| formula | symmetry | system | functional | result |
|---|---|---|---|---|
| ZrMoS₄ | P6̄m2, #187 | - | PBE+D3(BJ) | length of lattice vector a 3.335 Å; c-axis lattice parameter 12.00 Å |
| Mg₂Zn₅O₇ | R3m, #160 | Ag substituting for Zn (site 5 of 5), 1 out of 15 | PBE | length of lattice vector a 3.283 Å; c-axis lattice parameter 56.20 Å; ⟨d_NN⟩ (dopant site, 4-fold coordination) 2.239 Å; ΔV/V (per-atom volumes) 1.286 % |
| ordered Sn₀.₅Ge₀.₂₅Si₀.₂₅ | P3m1, #156 | - | PBE | length of lattice vector a 4.291 Å; c-axis lattice parameter 7.243 Å |
| LiCaP | P31m, #157 | Zn substituting for Li, 1 out of 9 | r2SCAN | length of lattice vector a 6.978 Å; c-axis lattice parameter 4.137 Å; ⟨d_NN⟩ (dopant site, 12-fold coordination) 2.992 Å; ΔV/V (per-atom volumes) -0.219 % |
| Ga₃AlP₃As | Amm2, #38 | In substituting for Al, 1 out of 4 | PBE | length of lattice vector a 3.954 Å; b 7.912 Å; c-axis lattice parameter 11.18 Å; ⟨d_NN⟩ (dopant site, 4-fold coordination) 2.555 Å; ΔV/V (per-atom volumes) 1.554 % |
| Hf₂ZrSe₆ | - | 2D form | PBEsol | length of lattice vector a 3.723 Å; b 19.31 Å; average nearest-neighbor distance ⟨d_NN⟩ 2.655 Å; vertical height h between the lowest and highest atoms 3.156 Å; average nearest-neighbor distance around Se (CN = 3) 2.662 Å |
| AgCuNiSn | Pmn2₁, #31 | - | PBEsol | length of lattice vector a 4.336 Å; b 5.004 Å; c-axis lattice parameter 5.463 Å; D_calc 9.774 g/cm³; average nearest-neighbor distance ⟨d_NN⟩ 2.618 Å; shortest nearest-neighbor distance 2.607 Å |
| ordered W₀.₅Mo₀.₅ | P4/mmm, #123 | +0.75% biaxial strain in the (001) plane | PBE | length of lattice vector a 3.193 Å; c-axis lattice parameter 3.157 Å |